Computed values

fluorinated beta-Ga2O3(010), 11.6 F/nm², ligand transfer F* + SnCl4 → Cl* + SnFCl3, which hands Cl to a top Ga atom (originally bonded to 3 F and 2 O), 1.37 nm² cell; RPBE//r2SCAN+rVV10 (remark: r2SCAN+rVV10 missed its lab check on barriers; a higher saddle may lie on the way; a lower path may exist; a more strongly bound state lies off this path; the barrier may be largely the molecule's release from another site; the surface is metastable, as it has a lower form); overall energy barrier, desorption included (largest energy rise from any state to any later state) 0.92 eV
α-cristobalite SiO2(101) surface with 4.9 single silanol groups/nm², reaction O-SiH(NMe2)2* + OH → O-SiH(NMe2)(NMeCH2)* + H2O (hydrogen abstraction by a radical; following O-H* + SiH(NMe2)3 → O-SiH(NMe2)2* + HNMe2; the grafted Si is bonded to one O of the surface), 1.63 nm² cell; HSE06-D3(BJ)//r2SCAN+rVV10 (remark: not checked against measurements; no saddle was found; the barrier from the intact adsorbed state is unknown); overall activation energy (maximum energy increase from any state to any later state, including desorption) 0.74 eV
migration of the O atom deeper into Ru at its (0001) surface, the most weakly bound atom of an adsorbed layer of 15.7 O atoms/nm² (9 per cell), with the others left on the surface, from its most stable site on the surface to that up to 2.15 Å deep; RPBE on rescaled rev-vdW-DF2 geometries (remark: not checked against measurements); overall ΔE‡ (no ZPE correction) 4.73 eV
OH-covered bixbyite Y2O3(111), bridging OH site density 3.1 per nm², reaction O-Y(MeCp)2* + H2O → O-Y(MeCp)(OH)* + MeCpH (co-reactant's ligand exchange; following O-H* + Y(MeCp)3 → O-Y(MeCp)2* + MeCpH; the grafted Y is bonded to one O and one OH of the surface), 1.94 nm² cell; RPBE//r2SCAN+rVV10 (remark: r2SCAN+rVV10 missed its lab check on barriers; the barrier may be largely the molecule's release from another site; the path ends above the lowest product, and the step's own rise may be far lower); overall activation energy, largest rise from any state to a later one, with desorption included 0.85 eV
fluorine-passivated α-Al2O3(0001) with 10.2 fluorine atoms per nm², ligand transfer F* + Al(CH3)3 → CH3* + AlF(CH3)2, which hands CH3 to a top Al atom (originally bonded to 2 O and 2 F; already with 2 CH3 in place of as many F), 1.37 nm² cell; RPBE//r2SCAN+rVV10 (remark: r2SCAN+rVV10 missed its lab check on barriers; a lower path may exist; other bonds change too; the barrier may be largely the molecule's release from another site; the product has a lower form; the starting surface has a lower form); overall energy barrier, desorption included (largest energy rise from any state to any later state) 3.40 eV
H migration toward the Al-terminated (100) face of NiAl from below, the most weakly bound atom of an adsorbed layer of 10.6 H atoms/nm² (7 per cell), with the others left on the surface, from its most stable site up to 2.15 Å deep to that on the surface; RPBE on rescaled rev-vdW-DF2 geometries (remark: not checked against measurements); overall ΔE‡ (no ZPE correction) 0.09 eV
inward diffusive transport of F at the mixed Al–Ru termination of RuAl(110), the most weakly bound atom of an adsorbed layer of 5.3 F atoms/nm² (4 per cell), with the others left on the surface, from its most stable site on the surface to that up to 2.15 Å deep; RPBE on rescaled rev-vdW-DF2 geometries (remark: not checked against measurements); overall ΔE‡ (no ZPE correction) 4.19 eV
mono-H-terminated diamond(111) (one H per top C), etch step (*C)3CH + O(g) → (*C)3C• + OH(g) (O• taking H), 0.88 nm² cell; HSE06-D3(BJ)//r2SCAN+rVV10 with a CCSD(T) cluster correction (remark: this method missed its lab check on barriers; a spin crossing wasn't calculated; no saddle was found; other bonds change too; semilocal DFT tends to lower or remove radicals' barriers; the barrier from the intact adsorbed state is unknown); overall energy barrier, desorption included (largest energy rise from any state to any later state) 4.43 eV
outward diffusion of F at the Si-terminated tetragonal MoSi2(112) surface, the most weakly bound atom of an adsorbed layer of 9.7 F atoms/nm² (8 per cell), with the others left on the surface, from its most stable site 2.15 to 4.3 Å deep to that up to 2.15 Å deep; r2SCAN+rVV10 on rescaled rev-vdW-DF2 geometries (remark: not checked against measurements; a whole plane shifted sideways, so it may depend on the slab's size; a lower route may have been missed); overall ΔE‡ (no ZPE correction) 0.59 eV
subsurface N migration toward the (100) surface of Mo, 1.3 N atoms/nm², from its most stable site 2.15 to 4.3 Å deep to that up to 2.15 Å deep; RPBE on rescaled rev-vdW-DF2 geometries (remark: the same calculation in rev-vdW-DF2 missed its lab check); overall ΔE‡ (no ZPE correction) 0.90 eV
bare cubic TaN(100), distorted, etch step *NH2 + *NH → *N + NH3(g) (NH3 forming from NH2 and a neighbouring NH; once the site has reacted with 3 HCl), 1.54 nm² cell; RPBE//r2SCAN+rVV10 (remark: not checked against measurements; a better way to the gas may need less; a higher saddle may lie on the way; its electronic state is in doubt; other bonds change too; the ideal slab's distortion is peculiar to this cell; the initial surface may have a lower form; the reference surface relaxed to a lower form; the saddle covers only a later part of the step); overall energy barrier, desorption included (largest energy rise from any state to any later state) 1.23 eV
ZnF2(110), ligand transfer F* + GeCl4 → Cl* + GeFCl3, which hands Cl to a top Zn atom (originally bonded to 5 F), 1.65 nm² cell; r2SCAN+rVV10 (remark: this method missed its lab check on barriers; a more strongly bound state lies off this path); overall energy barrier, desorption included (largest energy rise from any state to any later state) 0.85 eV
3C-SiC(001)-2×1:H, reaction Cl(g) + H* → HCl(g) (abstraction by a radical) at a surface Si atom, 1.52 nm² cell; HSE06-D3(BJ)//r2SCAN+rVV10 (remark: r2SCAN+rVV10 missed its lab check on barriers; no saddle was found; the barrier from the intact adsorbed state is unknown; the path is probably at a poor site); overall activation energy, largest rise from any state to a later one, with desorption included 0.29 eV
inward diffusion of P at the TiN(100) surface, 1.4 P atoms/nm², from its most stable site on the surface to that 2.15 to 4.3 Å deep; rev-vdW-DF2 (remark: not checked against measurements; the saddle leads to a state with a displaced host atom); overall ΔE‡ (no ZPE correction) 9.35 eV; ZPE correction to the activation energy 0.02 eV; frequency prefactor evaluated at 300 °C 1.2e+12 s⁻¹
bixbyite-phase In2O3(111) after hydroxylation, with 3.4 μ-OH per nm², etch step *In + *OH + HF(g) + NH3(g) → *In-F + H2O(g) + NH3(g) (HF turning OH into H2O, with NH3 as the proton's relay), 1.78 nm² cell; HSE06-D3(BJ)//r2SCAN+rVV10 (remark: not checked against measurements; a better way to the gas may need less; a higher saddle may lie on the way; includes a rearrangement after desorption; the barrier may be largely the molecule's release from another site; the saddle covers only a later part of the step); overall activation energy (maximum energy rise from any state to any later state, desorption included) 2.11 eV
monoclinic HfO2(001) after amination, with 3.8 bridging NH2 and 3.8 bridging OH per nm², etch step *Hf + *OH + HF(g) → *Hf-F + H2O(g) (HF turning OH into H2O), 1.06 nm² cell; HSE06-D3(BJ)//r2SCAN+rVV10 (remark: not checked against measurements; a higher saddle may lie on the way; other bonds change too; the path doesn't form the gaseous product; the surface is metastable, as it has a lower form); overall energy barrier, desorption included (largest energy rise from any state to any later state) 0.35 eV
inward diffusion of O at the Co/Si-terminated CoSi2(110) surface, the most weakly bound atom of an adsorbed layer of 4.9 O atoms/nm² (4 per cell), with the others left on the surface, from its most stable site on the surface to that up to 2.15 Å deep; r2SCAN+rVV10 on rescaled rev-vdW-DF2 geometries (remark: not checked against measurements); overall ΔE‡ (no ZPE correction) 3.01 eV
outward C diffusion at TiSi(210) (Si/Ti termination), axes b < c < a, 1.0 C atoms/nm², from its most stable site 2.15 to 4.3 Å deep to that up to 2.15 Å deep; BEEF-vdW on rescaled rev-vdW-DF2 geometries (remark: not checked against measurements); overall ΔE‡ (no ZPE correction) 1.42 eV
Si(100)-(2×1) with a monolayer of hydrogen (one H on every dimerized Si), reaction Si-H* + Zr(NEtMe)4 → Si-Zr(NEtMe)3* + HNEtMe (ligand exchange on a hydrogen-ended surface), 1.18 nm² cell; RPBE//r2SCAN+rVV10 (remark: not checked against measurements; the saddle covers only part of the step); overall activation energy (maximum energy increase from any state to any later state, including desorption) 1.56 eV
inward diffusive transport of F at the mixed Si–Ti termination of Ti5Si3(0001), the most weakly bound atom of an adsorbed layer of 10.4 F atoms/nm² (5 per cell), with the others left on the surface, from its most stable site up to 2.15 Å deep to that 2.15 to 4.3 Å deep; rev-vdW-DF2 (remark: not checked against measurements); overall ΔE‡ (no ZPE correction) 1.42 eV; ZPE correction to the activation energy 0 eV; frequency prefactor evaluated at 300 °C 3.4e+12 s⁻¹
fluorine-terminated m-ZrO2(-111) with a F surface density of 18.0 nm⁻², ligand transfer F* + In(CH3)3 → CH3* + InF(CH3)2, which hands CH3 to a top Zr atom (originally bonded to 5 F and 3 O), 1.33 nm² cell; r2SCAN+rVV10 (remark: this method missed its lab check on barriers; a lower path may exist; a more strongly bound state lies off this path; the starting site has a lower form; the surface is metastable, as it has a lower form); overall energy barrier, desorption included (largest energy rise from any state to any later state) 1.62 eV
inward diffusion of B at the Si-terminated PtSi(011) surface, axes b < a < c, 1.3 B atoms/nm², from its most stable site up to 2.37 Å deep to that 2.37 to 4.73 Å deep; BEEF-vdW on rescaled rev-vdW-DF2 geometries (remark: not checked against measurements; a host atom moved far off its site); overall ΔE‡ (no ZPE correction) 1.35 eV
GaN(0001) with 3 Cl per 4 outermost Ga atoms, ligand transfer Cl* + Hhfac → hfac* + HCl, which hands hfac to a top Ga atom (originally bonded to 3 N and 2 Cl), 1.05 nm² cell; r2SCAN+rVV10 (remark: this method missed its lab check on barriers; a higher saddle may lie on the way; a lower path may exist; includes a rearrangement after desorption; the polar slab has an unscreened field); overall energy barrier, desorption included (largest energy rise from any state to any later state) 1.21 eV
AlN(0001) with 3 F per 4 outermost Al atoms, ligand transfer F* + BCl3 → Cl* + BFCl2, which hands Cl to a top Al atom (originally bonded to 3 N and 3 F), 1.33 nm² cell; RPBE//r2SCAN+rVV10 (remark: r2SCAN+rVV10 missed its lab check on barriers; a higher saddle may lie on the way; a more strongly bound state lies off this path; the polar slab has an unscreened field); overall energy barrier, desorption included (largest energy rise from any state to any later state) 0.61 eV
HfF4(100), ligand transfer F* + Ga(CH3)3 → CH3* + GaF(CH3)2, which hands CH3 to a top Hf atom (originally bonded to 6 F), 1.52 nm² cell; RPBE//r2SCAN+rVV10 (remark: r2SCAN+rVV10 missed its lab check on barriers; a lower path may exist; a more strongly bound state lies off this path); overall energy barrier, desorption included (largest energy rise from any state to any later state) 1.03 eV
β-Si3N4(0001) surface with 6.0 NH2/nm² and 6.0 NH/nm², reaction N-H* + SiBr4 → N-SiBr3* + HBr (first ligand exchange), 1.50 nm² cell; HSE06-D3(BJ)//r2SCAN+rVV10 with a ωB97M-V cluster correction (remark: r2SCAN+rVV10 missed its lab check on barriers; includes a rearrangement after desorption); overall activation energy (maximum energy increase from any state to any later state, including desorption) 0.31 eV
hydroxylated anatase TiO2(001) with 4.7 terminal OH/nm², reaction O-H* + MoO2Cl2 → O-MoO2Cl* + HCl (first ligand exchange), 1.28 nm² cell; ωB97M-V//r2SCAN+rVV10 (remark: r2SCAN+rVV10 missed its lab check on barriers; a more strongly bound state lies off this path; the path ends above the lowest product, and the step's own rise may be far lower); overall activation energy, largest rise from any state to a later one, with desorption included 0.71 eV
inward diffusion of F at the Si-terminated NiSi2(111) surface, the most weakly bound atom of an adsorbed layer of 5.9 F atoms/nm² (3 per cell), with the others left on the surface, from its most stable site up to 2.58 Å deep to that 2.58 to 5.16 Å deep; RPBE on rescaled rev-vdW-DF2 geometries (remark: not checked against measurements; a whole plane shifted sideways, so it may depend on the slab's size); overall ΔE‡ (no ZPE correction) 0.93 eV
fluorinated rutile SnO2(110), with 9.3 F per nm², ligand transfer F* + AlCl(CH3)2 → Cl* + AlF(CH3)2, which hands Cl to a top Sn atom (originally bonded to 5 O and 1 F), 1.29 nm² cell; RPBE//r2SCAN+rVV10 (remark: r2SCAN+rVV10 missed its lab check on barriers; a barrierless path may exist; a higher saddle may lie on the way; a lower path may exist; its electronic state is in doubt; other bonds change too; sensitive to the slab's thickness; the path was followed in a higher electronic state; the saddle covers only part of the step); overall energy barrier, desorption included (largest energy rise from any state to any later state) 1.92 eV
CuCl(110), ligand transfer Cl* + Ga(CH3)3 → CH3* + GaCl(CH3)2, which hands CH3 to a top Cu atom (originally bonded to 3 Cl), 1.60 nm² cell; HSE06-D3(BJ)//r2SCAN+rVV10 (remark: r2SCAN+rVV10 missed its lab check on barriers; a higher saddle may lie on the way; a lower path may exist; other bonds change too; the product has a lower form; the whole slab distorted, so it may not be the real surface); overall energy barrier, desorption included (largest energy rise from any state to any later state) 1.99 eV
inward diffusive transport of O at the mixed Ni–Si termination of NiSi(010), axes b < a < c, the most weakly bound atom of an adsorbed layer of 10.4 O atoms/nm² (6 per cell), with the others left on the surface, from its most stable site up to 2.15 Å deep to that 2.15 to 4.3 Å deep; rev-vdW-DF2 (remark: not checked against measurements; a whole plane shifted sideways, so it may depend on the slab's size; metastable, as a structure with another adatom moved lies lower); overall ΔE‡ (no ZPE correction) 2.00 eV; ZPE correction to the activation energy -0.02 eV; frequency prefactor evaluated at 300 °C 5.9e+12 s⁻¹
F in-diffusion at the Si/Ti-terminated C54-TiSi2(131) surface, axes a < b < c, the most weakly bound atom of an adsorbed layer of 9.5 F atoms/nm² (7 per cell), with the others left on the surface, from its most stable site on the surface to that up to 2.15 Å deep; RPBE on rescaled rev-vdW-DF2 geometries (remark: not checked against measurements; metastable, as a structure with a displaced host atom lies lower; the saddle leads to a state with another adatom moved); overall ΔE‡ (no ZPE correction) 3.33 eV